formula & symmetry & case & functional & remark & result \\
\hline
MoNi₉Ga₂ & P4/mmm & neutral Ga_Mo defect, 48-site supercell & DFT (r2SCAN) & - & mean outward shift of the defect site's first shell of neighbours 0.004 Å; largest shift of a host atom 0.032 Å \\
Ba3Sr3S2Te2Se2 & P2/m & - & hybrid DFT (HSE06) & doubtful: it includes the strain energy of another functional's geometry & energy of mixing from Ba3STeSe and Sr3STeSe in the P2/m structure 35.30 meV/atom \\